When Al₂Cu(101̄0) surface (space group P3̄m1) (12.5 Å thick film) is calculated with EAM (force field), the surface energy is 1.24 J/m2.
When Ni₂TlS₂(101) surface (space group I4/mmm) (7.1 Å thick film) is calculated with r2SCAN (remark: doubtful: it includes the strain energy of another functional's geometry), the surface energy is 0.42 J/m2.
We ran PBE on the (100) surface of Pb2SSe (space group Pmn21) (8.6 Å film) (remark: doubtful: it includes the strain energy of another functional's geometry) and found that its surface energy is 0.21 J/m2.
When CdHgSSe(112̄0) surface (space group R3m) (8.5 Å thick film) is calculated with revPBE+D3(BJ), the surface energy is 0.46 J/m2.
We ran MACE-MPA-0 (machine-learned potential) on Ta₂O₅(010) surface (space group Cmmm) (6.6 Å thick film) and found that its surface energy is 0.70 J/m2.
When InGa₂Sb₃(010) surface (space group Cm) (20.2 Å thick film) is calculated with SevenNet-0 (machine-learned potential), the surface energy is 0.33 J/m2.
We ran rev-vdW-DF2 on W₃Ge₂Si₄(010) surface (space group Fmm2) (6.9 Å thick film) (remark: doubtful: it includes the strain energy of another functional's geometry) and found that its surface energy is 2.13 J/m2.
When the (10-10) surface of MgTe (space group P63mc) (7.9 Å film) is calculated with LAK (remark: doubtful: it includes the strain energy of another functional's geometry), the surface energy is 0.48 J/m2.
When the (010) surface of Sr4In2PN (space group Amm2) (7.9 Å film) is calculated with PBE, the surface energy is 0.55 J/m2.
We ran PBE on Ta₂MoCo(110) surface (space group Fm3̄m) (6.7 Å thick film) and found that its surface energy is 2.55 J/m2.
When marcasite-type RuTe₂(100) surface (10.7 Å thick film) is calculated with PBEsol (remark: doubtful: it includes the strain energy of another functional's geometry), the surface energy is 1.54 J/m2.
When TaSi₃C₄(112̄0) surface (space group P3m1) (6.3 Å thick film) is calculated with RPBE (remark: doubtful: it includes the strain energy of another functional's geometry), the surface energy is 2.06 J/m2.
When RbBiO₂(001) surface (space group C2/c) (10.1 Å thick film) is calculated with SevenNet-0 (machine-learned potential), the surface energy is 0.27 J/m2.
We ran PW91 on the (110) surface of Au (space group Im-3m) (4.7 Å film) and found that its surface energy is 1.12 J/m2. In the lab, Au (Fm-3m) shows a mean surface energy of 1.4 J/m² (solid-vapor).
We ran PBE on Ni₂MnGa(100) surface (space group I4/mmm) (7.6 Å thick film) and found that its surface energy is 1.79 J/m2.
When the (001) surface of HfTa2Ge2Si4 (space group C222) (13.4 Å film) is calculated with WC (remark: doubtful: it includes the strain energy of another functional's geometry), the surface energy is 2.71 J/m2.